Simulation summary

formula  symmetry  method  remark  result
IrRuRh3Pt2  Cm  DFT-LDA  -  DOS within ~0.4 eV of E_F 1.292 states/eV per atom
Ni6Ir2Mn  P-1  DFT (r2SCAN)  not the ground state  formation energy per atom -0.06 eV per atom